Simulation summary

DFT (r2SCAN) gives Ga3Pt3Y [R-3] a product of resistivity and electron mean free path along the least favourable axis of 33.7 ×10⁻¹⁶ Ω m².
DFT (r2SCAN) predicts that SnIn2 [I4/mmm] has an occupation n_5p per Sn atom of 2.3 and a normalized first moment of the occupied Sn 5p projected density of states about EF of -3.16 eV.
DFT (r2SCAN) gives Co3Ta4 [P6/mmm] a compression modulus of 216 GPa.
DFT (r2SCAN) gives Zn8Ir4Sc [I4/mmm] a CIE 1976 lightness of 68, a color coordinate a* of 9, a b* coordinate in CIELAB colour space of -4 and a metric chroma C*ab of 10.
r2SCAN+U gives RhNiCaO4 [C2/c] a compression modulus of 125 GPa.
DFT (r2SCAN) predicts that Mg3Rh2PtIn3 [P-62m] has an energy width ΔE of the hyperbolic window of 0.00 eV and an average interband contribution to Im(ε) in the 800–2500 nm range of 39.
r2SCAN+rVV10 gives PuS2Br2 [C2/m] a mean Pu Bader volume of 18.5 Å^3, a mean S Bader volume of 27.6 Å^3 and a mean Br Bader volume of 35.5 Å^3.
DFT (r2SCAN) gives Sr2Ag(AsO4)2 [C2/m] a Vzz(Ag) of -4.79 ×10²¹ V/m², an EFG asymmetry parameter η at the Ag site of 0.92, a Vzz(Sr) of -6.20 ×10²¹ V/m², an EFG asymmetry parameter η at the Sr site of 0.97, a Sr quadrupolar coupling constant CQ (absolute value) of 45.7 MHz and a highest Sr NQR frequency of 7.01 MHz.
DFT (r2SCAN) gives MnTiVSe2S2 [Cm] an electron DOS mass mde of 5.3 m_e, an electron effective density of states (Nc) at 300 K of 3.1e+20 per cm³, an energy distance to the next-lowest conduction band with the same spin orientation of 0.34 eV, an effective mass (holes) of 3.4 m_e, a valence band DOS mass of 6.4 m_e and an effective DOS Nv (T = 300 K) of 4.1e+20 per cm³.
DFT (r2SCAN) predicts that Y3Cu3Zn8 [Immm] has an imaginary part of the dielectric constant due to interband transitions at 0.5 eV of 90, an imaginary part of the dielectric constant due to interband transitions at 0.75 eV of 67, an imaginary part of the dielectric constant due to interband transitions at 1 eV of 47, an imaginary part of the dielectric constant due to interband transitions at 1.25 eV of 37, an imaginary part of the dielectric constant due to interband transitions at 1.5 eV of 27 and an imaginary part of the dielectric constant due to interband transitions at 2 eV of 16.
r2SCAN+rVV10 gives C6H2N2S2 [P-1] an E above hull of 402 meV atom⁻¹, a cohesive energy Ec of 5.25 eV per atom and a D_calc of 1.72 g cm⁻³.
DFT (r2SCAN) gives SnGa6Zn [P-1] an occupation n_5s per Sn atom of 1.4, a normalized first moment of the occupied Sn 5s projected density of states about EF of -6.66 eV, an occupation n_5p per Sn atom of 2.3 and a normalized first moment of the occupied Sn 5p projected density of states about EF of -3.52 eV.
r2SCAN+rVV10 gives Fr2ErAgBr6 [Fm-3m] a mean atomic volume of 34.6 Å³/atom.
DFT (r2SCAN) gives ZnAg2Ba5 [I4/mcm] a theoretical band-gap energy of 0.00 eV.
DFT (r2SCAN) gives UCo4B [P6/mmm] a real relative permittivity (n² − k²) at 633 nm of 0.06 and an absorptive part ε2 of the complex permittivity for 633 nm light of 32.
DFT (r2SCAN) gives TiCuGa [P-6m2] a mean Ti Bader volume of 11.0 Å^3, a mean Cu Bader volume of 15.3 Å^3 and a mean Ga Bader volume of 16.8 Å^3.